formula & space group & system & theory & remark & result \\
\hline
gas-phase reaction SnMe3(NHtBu) → SnMe3(NH2) + Me2C=CH2 & - & - & CCSD(T)//PBE0-D3(BJ) & not checked against measurements & ΔH‡_298K for a single step 267.4 kJ mol⁻¹ \\
Si replacing Zn, plus added H, near the interface of an amorphous Al2O3 layer on amorphous InGaZn4O7 & - & within non-crystalline InGaZn4O7, 2.6 Å from interface no. 1 & DFT (r2SCAN) & one site in one model; not checked against measurements & binding energy Eb referenced to an isolated H atom, positive for a bound state, with the defect charge unchanged at +2 0.28 eV \\
CH3O adsorbed on Ru(0001) with an O precoverage of 11.8 nm⁻² & - & 1.02 nm² of surface per periodic cell & RPBE//rev-vdW-DF2 & the same calculation in rev-vdW-DF2 missed its lab check on clean surfaces & E_form (ref. CH4(g), H2O(g), H2(g)) 1.92 eV; adsorption energy relative to that on the clean surface (positive = destabilized) 0.74 eV \\
amorphous In2O3 & - & O atom (bonded to 3 In; 2.87 Å from the defect) at interstitial H (charge -1; as H on metal; nearest metals In at 1.8 Å, In at 2.0 Å, In at 2.5 Å, In at 3.3 Å and In at 3.7 Å) & DFT (r2SCAN) & not checked against measurements; a learned potential made the glass; usually not the lowest form at this charge; without the cell's charged background, about 0.2 eV higher per unit of positive charge; with the core hole its sign may differ & initial-state ΔBE(O 1s) vs. the O mean in the defect-free film -0.58 eV; O 1s binding energy shift in the initial-state approximation, relative to the same atom without the defect -0.04 eV \\
amorphous In-Ga-Zn oxide (In:Ga:Zn = 2:1:1) & - & O atom (bonded to 1 In, 1 Ga and 1 Zn; 2.96 Å from the defect) at an O vacancy holding one H (charge +1; as H on metal; the missing O was bonded to 2 In and 2 Zn; nearest metals Zn at 2.0 Å, In at 2.2 Å, In at 2.2 Å, Zn at 2.5 Å and Zn at 3.5 Å) & DFT (r2SCAN) & such values missed their lab check; a learned potential made the glass & C_Q (e²qQ/h) of ¹⁷O 3.50 MHz; asymmetry parameter η of the electric field gradient tensor 0.57 \\
gaseous Si(OtBu)3⁻ & - & singlet, anion of: tris(tert-butoxo)silicon & ωB97X-D3(BJ) & - & Si Hirshfeld charge 0.07 e; least positive Hirshfeld charge on one tert-butoxo ligand -0.37 e; most positive Hirshfeld charge on one tert-butoxo ligand -0.35 e \\
hydrogenated amorphous silicon carbide (a-SiC:H, 42 at.% H, Si40C44H60 cell) & - & reaction Si-H + NH3 → Si-NH2 + H2 of one molecule with one Si-H bond, for one reaction site picked to give a low-energy product, where H bonded to 1 Si is displaced from Si bonded to 1 H and 3 C, breaking a 1.5 Å bond & r²SCAN on r²SCAN+rVV10 geometries & the same calculation in r2SCAN+rVV10 missed its lab check on reaction energies; the glass is a bond-switching model & net reaction energy (zero at infinitely separated molecule and glass, byproduct evolved as free gas, exothermic negative) -0.24 eV \\
one F atom replacing one O atom in amorphous In-Ga-Zn oxide (In:Ga:Zn atomic ratio 1:3:2) & - & O site, pre-defect bonds to Ga of 1.85/1.87/1.89 Å, EF = EC, vs. ½F2 and ½O2 & HISS & a learned potential made the glass; not checked against measurements; one site in one model & energy of formation for charge state +1 1.61 eV \\
bare W(110) surface & - & reaction Hf(MeCp)2Me(OMe) → C14H19HfO* + H* (by C-H scission; Hf(MeCp)2Me(OMe) = methoxo(methyl)bis(methylcyclopentadienyl)hafnium) at a full inhibitor layer of trimethoxy(propyl)silane (bound by Si(nPr)(OMe)3 → SiC5H13O2* + CH2O* + ½ H2; 2.0 per nm²), cell footprint 1.48 nm² & r²SCAN+rVV10 & not checked against measurements; a product has no bond to the surface, and might desorb; the reference layer relaxed to a lower form & reaction energy from the separated reactants to the adsorbed products -0.08 eV \\
rearranged F-containing amorphous HfO2 after replacement of 3.3 O/nm² with 2 F each & - & reaction O(surface) + F2(g) → 2 F(surface) + 1/2 O2(g), simulation cell with a 1.20 nm² cross-section parallel to the surface & RPBE//r²SCAN+rVV10 & not checked against measurements; a rebuilt layer, which a real surface needn't reach; one patch of a glass that a learned potential made; the slab may be too thin & integral reaction energy at this coverage, averaged from zero coverage -4.25 eV \\
reaction AlH2(Me-amd)* → AlH(Me-amd)* + H* on Al/Ni-terminated NiAl(110) & - & Me-amd: N,N'-dimethylacetamidinate & RPBE//rev-vdW-DF2 & - & forward activation barrier from the adsorbed reactant 0.08 eV; transition-state energy relative to the gas-phase reactant -1.25 eV \\
oxygen interstitial (O_i) in a-In-Ga-Zn-O with In:Ga:Zn = 3:2:1 & - & at a site where it rests at charge 0 as a peroxide ion, with O bonded to Ga at 1.97 Å, Ga at 2.02 Å, Zn at 2.15 Å, and O bonded to In at 2.18 Å, Zn at 2.24 Å, Fermi level at the conduction band minimum, against ½O2 & DFT (r2SCAN) & a learned potential made the glass; not checked against measurements, and a related check on crystals missed; a single hole may be bound too weakly; one site in one model & energy of formation for charge state -1 0.46 eV \\
amorphous InGaZnO4 & - & O atom (bonded to 1 In, 1 Ga and 2 Zn at 1.81 to 2.58 Å), pristine, quenched model 3 & HSE06 on r²SCAN geometries & such values missed their lab check; a learned potential made the glass & C_Q (e²qQ/h) of ¹⁷O -3.56 MHz \\
the reaction Ta(CH3O)* → Ta* + CH3O* on Al-terminated Al3Ta(110) & - & - & RPBE//rev-vdW-DF2 & - & forward activation barrier from the adsorbed reactant 1.33 eV \\
SiBr3CH3/TiSi(210) adsorption system (Si-terminated surface, crystal axes chosen so that b < c < a) & - & - & RPBE//rev-vdW-DF2 & the same calculation in rev-vdW-DF2 missed its lab check & adsorption energy E_ads (negative = bound) 0.27 eV; formation energy (gas-phase reference states: CH4, SiH4, HBr, H2) -1.60 eV \\
aluminium nitride (AlN) & P6_3mc & ordered Y-for-Al substitution (1 per 2 Al sites), wurtzite, charge-neutral AlYN2 supercell, space group P3m1, Y occupying entire (0001) planes, uniaxial tension along [0001], other stress components relaxed & DFT (r2SCAN) & - & Y-N bond length (most elongated bond of this type) under a tensile strain of 12.5% 2.568 Å; Y-N bond length (most elongated bond of this type) under a tensile strain of 15% 2.661 Å; Y-N bond length (most elongated bond of this type) under a tensile strain of 17.5% 2.791 Å; Y-N bond length (most elongated bond of this type) under a tensile strain of 20% 2.942 Å; Y-N bond length (most elongated bond of this type) under a tensile strain of 22.5% 3.144 Å \\
gaseous ZrF3(PH3) & - & name: trifluoro(phosphine)zirconium & ωB97M-V//ωB97X-D3(BJ) & not checked against measurements & adiabatic ionization energy (AIE) 6.20 eV \\
La-doped polar orthorhombic (Pca2_1) HfO2 with La on 6.25% of cation sites, compensating vacancies on 1.56% and uncompensated vacancies on 3.12% of the O sites & - & 0 GPa, Hf30La2O61 quasirandom supercell, single configuration & r²SCAN+rVV10 & not checked against measurements & mean static dielectric constant at fixed strain 22.6; orientationally averaged ε∞ 5.29; static dielectric constant for E ∥ a (long axis), clamped cell 19.7; clamped static relative permittivity along b 23.9; static dielectric constant along the polar c axis at fixed strain 24.0 \\
antipolar Pbca Hf0.5Zr0.5O2 co-doped with 12.5% Y and 6.25% Ti on the cation sublattice and charge-compensated by 3.12% vacancies on the O sublattice & - & 0 GPa, Hf13Zr13Y4Ti2O62 quasirandom supercell, single configuration & r²SCAN+rVV10 & not checked against measurements & shortest lattice parameter of the pseudocubic cell 5.049 Å; bpc (apc ≤ bpc ≤ cpc) 5.111 Å; pseudocubic long-axis length 5.243 Å \\
amorphous Al2O3 with 7.2 OH per 100 Å² of surface & - & (tert-butyl)phosphine adsorbed, cell footprint 1.11 nm² & optB88-vdW//r²SCAN+rVV10 & not checked against measurements; one patch of a glass that a learned potential made; the slab has a lower form & energy of molecular adsorption, with negative values meaning bound -1.03 eV \\
free-standing ZrO2 slab (parent phase: non-polar orthorhombic Pbcn, orientation: (110), cation layers: 3) & - & clean slab, indexed to a 5.0 × 5.6 × 5.2 Å bulk cell & r²SCAN+rVV10 & not checked against measurements; the Pbcn crystal isn't quite a minimum; it may have no barrier to the lower form; only metastable & avg. bond length of surface O (CN = 2) 2.00 Å; average q_Bader of surface O bound to 2 cations -1.26 e; avg. bond length of surface O (CN = 3) 2.14 Å; average q_Bader of surface O bound to 3 cations -1.32 e; avg. bond length of surface O (CN = 4) 2.22 Å; average q_Bader of surface O bound to 4 cations -1.34 e \\
amorphous In-Ga-Zn oxide (In:Ga:Zn = 1:3:6) & - & O atom (neighbours Zn at 1.94 Å (which has 4 O), Zn at 1.97 Å (4 O), In at 2.04 Å (4 O); 2.31 Å from the defect) at interstitial H (charge 0; as H on metal; nearest metals Zn at 1.7 Å, In at 2.3 Å, Zn at 2.5 Å, Ga at 2.6 Å and Ga at 3.2 Å) & HSE06 on r²SCAN geometries & a learned potential made the glass; the structure isn't a minimum in HSE06; this form is never the stable one in HSE06 & site-projected s spin magnetisation (PAW sphere) 0.007 electrons; np↑ − np↓ within the atomic PAW sphere 0.227 electrons \\
OH⁻-induced Ge–O bond breaking in the oxidized-SiGe model compound Ge(OH)3-OSi(OH)3 in water & - & 3 additional explicit water molecules, 1 M etchant, associative mechanism & LC-ωPBE-D3(BJ)/SMD//B3LYP-D4 & this method missed its lab check & activation free energy at 25 °C (largest rise from the reactants or any earlier minimum) 31.4 kJ mol⁻¹; log10 of the per-bond transition state theory rate in s⁻¹ at 25 °C in 1 M etchant 7.3 \\
magnesium-doped ZrO2, antipolar orthorhombic phase (Pbca), 3.12% of cation sites doped, 1.56% of oxygen sites vacant as compensation & - & in-plane lattice fixed to the polar phase's (111) plane at -2% biaxial strain, most stable orientation of this phase, one Zr31MgO63 special quasirandom structure & r²SCAN+rVV10 & - & cell volume normalised by the number of cation sites 33.02 Å³; mean in-plane stress (tensile positive) -6.6 GPa \\